Calculated properties

According to PBE+D3(BJ), the neutral point defect Cu_{i} in Mo2S3Te [P3m1, no. 156] (supercell of 24 atoms) (remark: doubtful) has a net spin moment of the cell of 0.123 μB and a largest spin moment on one atom of 0.034 μB.